Calculated properties

| Crystal | Symmetry | Method | Volume [Å³ per atom] |
|---|---|---|---|
| La2Y3Mg | #2 | DFT-r2SCAN | 33.0 |
| GdTb(PO4)2 | I-4m2 | DFT-r2SCAN | 12.2 |
| MgInF3 | #12 | r2SCAN+rVV10 | 15.8 |
| C17H10N2O4 | P-1 | r2SCAN+rVV10 | 10.0 |
| Cs2ZnV3F12 | #166 | r2SCAN+U | 15.9 |
| PrNdO2Cl2 | #99 | DFT-r2SCAN | 18.9 |
| LaAuGe3 | Cmcm | DFT-r2SCAN | 21.4 |
| SrAg2Zn2 | #139 | DFT-r2SCAN | 22.0 |
| MgAl2Se4 | #111 | r2SCAN+rVV10 | 24.9 |
| BaAsN | C2/m | r2SCAN+rVV10 | 27.4 |
| C17H16N2O5 | #9 | r2SCAN+rVV10 | 9.4 |
| CaLa3Rh | #221 | DFT-r2SCAN | 37.3 |
| Sr6AgAu2N | #14 | DFT-r2SCAN | 31.7 |
| Ca2RhIrSb2 | #72 | DFT-r2SCAN | 22.7 |
| NbV3C2As2 | P3m1 | DFT-r2SCAN | 12.4 |
| Ti5Zn2Sn | #139 | DFT-r2SCAN | 16.8 |
| Ag3Sb4Te8 | #12 | r2SCAN+rVV10 | 29.1 |
| CaMnInCl5 | #15 | r2SCAN+U+rVV10 | 29.0 |
| NaAgPuCl6 | #163 | r2SCAN+rVV10 | 25.9 |
| Sc2ZnGe2 | #127 | DFT-r2SCAN | 18.1 |
| Pb2SnS4 | #65 | r2SCAN+rVV10 | 28.0 |
| Sr8Rh2Pd | P-1 | DFT-r2SCAN | 40.3 |
| Sc4Rh2Pd | R-3m | DFT-r2SCAN | 18.9 |
| WMn2Pt9 | P4/mmm | DFT-r2SCAN | 15.1 |
| Pd5AgS | #123 | DFT-r2SCAN | 15.5 |
| HfZr5Ru6 | #71 | DFT-r2SCAN | 17.2 |
| Sr2RhIr3Sb4 | #115 | DFT-r2SCAN | 22.2 |
| C8H8O | #14 | r2SCAN+rVV10 | 9.1 |
| Chevrel-phase PuMo6Se8 | - | DFT-r2SCAN | 20.8 |
| Sr8Ni | #225 | DFT-r2SCAN | 50.1 |
| Ca8P5Br | #82 | DFT-r2SCAN | 24.2 |
| Li2Ta2Ir2GaAl | P-4m2 | DFT-r2SCAN | 14.3 |